Crystal  Symmetry  Functional  Remark  Result
titanium monosilicide  Pnma  RPBE + defect scattering theory  not checked against measurements; this defect holds the excess only below a site fraction of about 7e-08 at 400 °C; only the initial slope, as a whole at.% may add far less  vacancy resistivity per at.% of Ti in excess of stoichiometry, dilute limit, for vacant Si sites 262 uOhm cm
pentatitanium trisilicide  P6$_3$/mcm  r2SCAN + defect scattering theory  not checked against measurements; only the initial slope, as a whole at.% may add far less  ρ$_0$ per at.% excess Ti (dilute limit, Ti_Si antisites) 88.7 uOhm cm; specific residual resistivity of excess Si present as Si_i, per at.% at low concentration 76.6 uOhm cm